DFT results

- VNi (P4/mmm, tetragonal): WC energy of formation -0.2 eV per atom
- Pd<sub>5</sub>PbP (P4/mmm, tetragonal): MS2 energy of formation -0.4 eV per atom